Simulation summary

compound  symmetry  system  method  remark  result  lab value
Sr2BN2Br  R-3m  -3% biaxial strain in the (0001) plane, other dimensions held  PET-OMat-S (machine-learned potential)  -  strain energy per atom 14.61 meV atom⁻¹; mean in-plane stress σ_∥ (positive = tensile) -3.784 GPa  -
In4GaAlN6  Cm  -  r2SCAN  -  hole effective mass (harmonic mean over directions) 0.324 m_0  -
ordered Zr0.75Hf0.25O2  Pmm2  ε_[100] = +1.5%, uniaxial  PBEsol  doubtful  hole effective mass (harmonic mean over directions) 1.596 m_0  -
AlBNAs  R3m  pressure: 1 GPa  LDA  -  density of states N(E) averaged over approximately E_F ± 0.2 eV 0.146 states/eV per atom  -
thortveitite-type manganous pyrophosphate  C2/m  pressure: 3 GPa  PBE  -  m_e* 2.79 m_0  -
CdZnO2  Cm  started as Cm (form 1)  HSE06  -  computed electronic band gap 1.55 eV  -
PtSSe  -  2D slab, +2% equibiaxial in-plane strain  MS2  doubtful  VBM depth below vacuum 6.54 eV  -
Rb4FeSbCl12  P4/mmm  (001) biaxial strain, ε = -3%  LDA  -  density of states N(E) averaged over approximately E_F ± 0.4 eV 0.276 states/eV per atom; spin polarisation of the electronic states near the Fermi level 9.44 %; highest spin magnetic moment among all atomic sites 3.820 μB  -
Sr2Ti2P2OF2  I4/mmm  -  SevenNet-0 (machine-learned potential)  -  elastic stiffness c44 39.53 GPa; Poisson's ratio (Hill) 0.298; isotropic aggregate V_P 5.643 km/s; isotropic aggregate V_S 3.024 km/s; Debye temperature from elastic wave velocities 395.0 K  -
RhCoAs  Pnma  ε_[010] = +3.6%, uniaxial  PBEsol  -  density of states N(E) averaged over approximately E_F ± 0.4 eV 0.860 states/eV per atom; spin polarisation of the electronic states near the Fermi level -18.97 %; highest spin magnetic moment among all atomic sites 0.313 μB  -
Fe4Ni  Fmmm  -  WC  -  total magnetic moment per atom 1.98 μB/atom  Fe0.8Ni0.2 (alloy): saturation moment per atom = 2.22 μB
K2SnWF12  Cmmm  -  LDA  -  atomic volume 15.5 Å^3/atom  -